* Cd2NO7Sn4Zn2 (No. 1), closely spaced dopants: r²SCAN+D3(BJ) minimum distance between the two nitrogen atoms 3.066 angstrom
* Ba4NO5Sr2 (No. 1), intermediate pair configuration: GGA-PBEsol minimum distance between the two nitrogen atoms 5.219 angstrom
* Ti8Nb2C7N (P1), close pair: r²SCAN minimum distance between the two nitrogen atoms 3.031 angstrom
* N2Pd9Te16 (No. 12), closely spaced dopants: r²SCAN minimum distance between the two nitrogen atoms 2.676 angstrom
* In4NO7Sr2 (No. 28), intermediate pair configuration: r²SCAN minimum distance between the two nitrogen atoms 3.410 angstrom